Simulation summary

Task: estimate the vdW-DF2 result for an iridium-for-ruthenium substitution in NaCa3RuO6 in No. 167 (1/4 substitution) (remark: not the ground state; doubtful: the moment doesn't fit the electron count, so bands are partly filled on this k-mesh).
Answer: net spin moment of the cell 8.603 μB and largest spin moment on one atom 1.893 μB

Q: What does r²SCAN give for Ti substituting for Ag in chalcopyrite AgAlS2 in I-42d (1 in 10)?
A: The net spin moment of the cell is 2.926 μB and the largest spin moment on one atom is 1.796 μB.

Task: estimate the r²SCAN+D3(BJ) result for a neutral B interstitial in VB2F8 in C2/m (33-atom cell).
Answer: net spin moment of the cell 10 μB and largest spin moment on one atom 2.511 μB

Q: What does GGA-PBEsol give for a chlorine-for-oxygen substitution in fluorite plutonium dioxide (1/16 substitution)?
A: The net spin moment of the cell is 33 μB and the largest spin moment on one atom is 3.778 μB.

Q: What does r²SCAN+rVV10 give for H substituting for O (2-fold site) in Sr3V2O8 in R-3m (1 in 16)?
A: The net spin moment of the cell is 1 μB and the largest spin moment on one atom is 0.671 μB.

Q: What does r²SCAN give for Ir substituting for Nb in NbVO5 in Pnma (1 in 4)?
A: The net spin moment of the cell is 2 μB and the largest spin moment on one atom is 0.843 μB.

Task: estimate the DD-r²SCANH result for As substituting for W (site 2 of 2) in monoclinic WO3 in P21/c (1 in 8) (remark: doubtful).
Answer: net spin moment of the cell 0.500 μB and largest spin moment on one atom 0.101 μB

Task: estimate the r²SCAN+rVV10 result for a lead-for-silver substitution in silver dichromate in No. 12 (1/6 substitution).
Answer: net spin moment of the cell 1 μB and largest spin moment on one atom 0.269 μB